| crystal | case | functional | remark | impurity segregation energy with respect to the substitutional position in bulk Ru (negative = attractive) [eV] |
|---|---|---|---|---|
| Sn in the Σ7 (0001) twist grain boundary of HCP Ru | solute on the Ru site 3.2 Å away from the interface plane, boundary area of 1.33 nm² per solute atom | r2SCAN meta-GGA | this method missed its lab check | 0.17 |